Computed values

PW91 predicts that Ag<sub>3</sub>Mg(100) surface in I4/mmm, #139 (4.1 Å film) (remark: doubtful: it includes the strain energy of another functional's geometry) has a specific surface energy of 0.9 J/m².

PBEsol gives ordered Ta<sub>0.25</sub>Nb<sub>0.75</sub>N(100) surface in Imm2, #44 (5.9 Å film) a DOS near E<sub>F</sub> (about ±0.2 eV) of 0.657 states/eV per atom.

HSE06 gives a (100) slab of orthorhombic Cd3SSeTe in Imm2 (film 8.9 angstroms in thickness) a calculated minimum direct band gap of 1.973 eV.

r2SCAN predicts that Ge substituting for Al in B2 AlNi in Pm-3m (1 in 16) has a DOS near E<sub>F</sub> (about ±0.4 eV) of 0.420 states/eV per atom.

LDA gives wurtzite magnesium selenide(10-10) surface (7.3 Å film) an ionisation energy of 6.5 eV.

r²SCAN+D3(BJ) gives the point defect Cd<sub>Ga</sub> (site 2 of 2) in GaIn<sub>2</sub>Se<sub>3</sub> in P1, #1 (1 in 6) a unit-cell parameter a of 6.870 angstrom, a lattice parameter b of 6.866 angstrom, a c lattice constant of 8.494 angstrom, an average bond length at the dopant site (4 nearest neighbors) of 2.660 angstrom and a relative change in volume per atom of 0.220 %.

PBE predicts that In<sub>2</sub>NP(11-20) surface in P3m1, #156 (7.8 Å film) has a calculated band-gap energy of 0.6 eV.

PBE predicts that ordered In<sub>0.2</sub>Al<sub>0.8</sub>Sb in Imm2, #44 has a volume per atom of 31 Å³ per atom.

r2SCAN predicts that ordered NiGe<sub>0.5</sub>Si<sub>0.5</sub> in P2<sub>1</sub>/m, #11 has a DOS near E<sub>F</sub> (about ±0.2 eV) of 0.296 states/eV per atom.

r2SCAN predicts that the point defect As<sub>Ge</sub> in Pd<sub>2</sub>CaGe<sub>2</sub> in I4/mmm, #139 (1 in 10) has a unit-cell parameter a of 4.309 angstrom, a c lattice constant of 10.13 angstrom, an average bond length at the dopant site (5 nearest neighbors) of 2.542 angstrom and a relative change in volume per atom of 0.046 %.

PBEsol gives Bi<sub>4</sub>CdCaO<sub>12</sub> in Pm, #6 (remark: doubtful: the cell and its end members may not have kept one structure) a CaBi<sub>2</sub>O<sub>6</sub>–CdBi<sub>2</sub>O<sub>6</sub> mixing energy (Pmn21 endmembers as reference) of -0.137 meV/atom.

PBE predicts that ordered Sn<sub>0.5</sub>Si<sub>0.5</sub>O<sub>2</sub>(100) surface in Pmn2<sub>1</sub>, #31 (6.0 Å film) (remark: doubtful: the cells may differ in a second way, such as a distortion that only some of them made, so their differences needn't come from the stated change) has a calculated minimum direct band gap of 1.304 eV.

BLYP gives ordered PbS<sub>0.8</sub>Se<sub>0.2</sub>(11-20) surface in R-3m, #166 (4.3 Å film) an ionisation energy of 4.6 eV.

PET-OMat-S (machine-learned potential) predicts that NiCoMoSi<sub>3</sub>(11-20) surface in R3m, #160 (3.8 Å film) has a specific surface energy of 1.6 J/m².

PBEsol predicts that Al<sub>2</sub>V<sub>3</sub>TiC<sub>2</sub> in P3m1, #156 has a unit-cell parameter a of 2.909 angstrom, a c lattice constant of 13.22 angstrom, a density of 4.777 g/cm³, a ⟨d<sub>NN</sub>⟩ of 2.193 angstrom and a smallest interatomic separation of 2.003 angstrom.

PBEsol gives CuNiCo<sub>2</sub> in I4/mmm, #139 a unit-cell parameter a of 3.442 angstrom, a c lattice constant of 7.235 angstrom, a density of 9.304 g/cm³, a ⟨d<sub>NN</sub>⟩ of 2.434 angstrom and a smallest interatomic separation of 2.434 angstrom.

PBE gives SrAlInS4 in Ama2 a volume per atom of 25 Å³ per atom.

PBEsol gives Ru2NiAl3 in Cmmm a unit-cell parameter a of 4.107 angstrom, a lattice parameter b of 12.35 angstrom, a c lattice constant of 3.024 angstrom, a density of 7.399 g/cm³, a ⟨d<sub>NN</sub>⟩ of 2.524 angstrom and a smallest interatomic separation of 2.498 angstrom.

PET-MAD-S 1.6 (machine-learned potential) predicts that MoW<sub>2</sub>GeSi<sub>5</sub> in Fmm2, #42 has a compression modulus of 192 GPa.

PBEsol predicts that a neutral Sb vacancy in Al4PAs2Sb in Pmm2 (32-atom cell) has a calculated largest spacing between adjacent energy levels near the Fermi level of 0.299 eV and a calculated E<sub>LUMO</sub> − E<sub>HOMO</sub> of 0.000 eV.

PBEsol predicts that NiLaBP in P4/nmm, #129 has a formation energy per atom of -0.7 eV per atom.

r2SCAN predicts that a sheet of boron phosphide in P6<sub>3</sub>/mmc, #194 (2 layers) (remark: doubtful: the k-points may have missed a band edge, or a crossing of bands) has an ionisation energy of 5.4 eV.

LDA gives manganese diselenide(001) surface in Pa-3, #205 (11.6 Å film) (remark: not the ground state) a DOS near E<sub>F</sub> (about ±0.2 eV) of 0.806 states/eV per atom, a spin polarisation in the vicinity of the Fermi level of -78.26 % and a maximum site-projected spin moment of 3.218 Bohr magnetons.

PW91 predicts that ordered Mn<sub>3</sub>Si<sub>0.75</sub>Ge<sub>0.25</sub> in Pm-3m, #221 (remark: doubtful) has a net magnetic moment μ of 0.3 Bohr magnetons per atom.

PBEsol gives the point defect H<sub>i</sub> (q = 0) in Ag<sub>2</sub>Na in Fd-3m, #227 (24-atom cell) a DOS near E<sub>F</sub> (about ±0.4 eV) of 0.262 states/eV per atom.

LDA gives marcasite-type nickel diantimonide(010) surface (9.6 Å film) a DOS near E<sub>F</sub> (about ±0.2 eV) of 0.533 states/eV per atom.

r2SCAN gives a (110) film of disilicon dinitride oxide (about 14 Å thick, with Sb for the outermost N) a conduction band minimum below the vacuum level of 4.3 eV.

PBE predicts that ordered Ge<sub>1.5</sub>Sn<sub>1.5</sub>N<sub>4</sub> in R-3m, #166 has a G<sub>Hill</sub> of 108.6 GPa, a Young's modulus E in the Hill approximation of 271.3 GPa, an elastic stiffness coefficient c<sub>11</sub> of 352.4 GPa, an elastic stiffness coefficient c<sub>12</sub> of 108.0 GPa, an elastic stiffness coefficient c<sub>13</sub> of 75.44 GPa and an elastic stiffness coefficient c<sub>33</sub> of 397.0 GPa.

PBEsol gives Bi substituting for Ge (site 2 of 3) in Si3Ge3N8 in Pm (1 in 6) a unit-cell parameter a of 7.997 angstrom, a lattice parameter b of 3.040 angstrom, a c lattice constant of 7.820 angstrom, an average bond length at the dopant site (4 nearest neighbors) of 2.129 angstrom and a relative change in volume per atom of 3.350 %.

r2SCAN predicts that the point defect Au<sub>Ag</sub> in silver subfluoride (Ag<sub>2</sub>F) (1 in 18) has a DOS near E<sub>F</sub> (about ±0.4 eV) of 0.110 states/eV per atom.

PET-MAD-S 1.6 (machine-learned potential) predicts that NbTiSi<sub>4</sub> in P2<sub>1</sub>/m, #11 has a volume per atom of 14 Å³ per atom.

r2SCAN gives rutile-type silicon dioxide a unit-cell parameter a of 4.183 angstrom, a c lattice constant of 2.673 angstrom, a density of 4.266 g/cm³, a ⟨d<sub>NN</sub>⟩ of 1.762 angstrom and a smallest interatomic separation of 1.762 angstrom. As measured, SiO2 (P42/mnm) has a = 4.18, c = 2.667 Å (stishovite) and a density of 4.29 g/cm³ (stishovite, from X-ray cell).